Simulation summary

MS0 run on ZrRuFeSn [P-43m, #215] (remark: doubtful: it includes the strain energy of another functional's geometry) finished: formation energy per atom = -0.53 eV/atom
LDA run on CO2 [Pbcn] (remark: doubtful: it includes the strain energy of another functional's geometry) finished: formation energy per atom = -1.41 eV/atom
HSE run on CSe2 [P42/mnm, #136] (remark: doubtful: it includes the strain energy of another functional's geometry) finished: formation energy per atom = 0.73 eV/atom
GGA-PBEsol run on BaCaSeTe [Cm, #8] finished: formation energy per atom = -1.83 eV/atom